Computed values

Mg2BrI3 (space group Pm, No. 6) was studied in LDA, where its electron effective mass equals 0.28 m_e.
TlCdFBr2 (space group P21/m) was studied in LDA, where its electron effective mass equals 0.49 m_e.
SrCaCd2P3 (space group Cm, No. 8) was studied in PBEsol, where its electron effective mass equals 0.22 m_e.
Within rMS-RPBEl, CaMg2CdTe2Se2 (space group I4/mmm) is found to have an electron effective mass of 0.25 m_e.
Within r2SCAN, Sr2SbSnP (space group P2_1/m, No. 11) is found to have an electron effective mass of 0.20 m_e.
Within PBEsol, Ba7Sb4O (space group C2/m, No. 12) is found to have an electron effective mass of 0.94 m_e.
Within LDA+U, a two-dimensional crystal of MnS2O6F2 (space group P-3, No. 147) (1L) is found to have an electron effective mass of 0.73 m_e.
Within HSE06+D3(BJ), a two-dimensional crystal of Sb6S4Se2Te3 (space group Cm, No. 8) (1L) is found to have an electron effective mass of 0.14 m_e.
Within LDA, a two-dimensional crystal of Mo2S3Te (space group C2/m, No. 12) (2-layer-thick film) (remark: doubtful) is found to have an electron effective mass of 0.65 m_e.
YAgS2 (space group C2, No. 5) was studied in LDA, where its electron effective mass equals 0.50 m_e.
A two-dimensional crystal of Hf2SSe3 (space group Pmn2_1, No. 31) (3-layer-thick film) was studied in rVV10, where its electron effective mass equals 0.35 m_e.
HfZrN2O (space group I4mm, No. 107) was studied in TM (remark: doubtful), where its electron effective mass equals 0.34 m_e.
RbLiMoO4 (space group P63) was studied in HSE06, where its electron effective mass equals 4.76 m_e.
Within PBEsol, Lu4S3O4 (space group Amm2) is found to have an electron effective mass of 0.30 m_e.
A two-dimensional crystal of CdAt2 (space group R-3m, No. 166) (3-layer-thick film) was studied in PBEsol+D3, where its electron effective mass equals 0.14 m_e.
Within r²SCAN+rVV10, ZrSn2S4Se2 (space group C2/m) is found to have an electron effective mass of 0.74 m_e.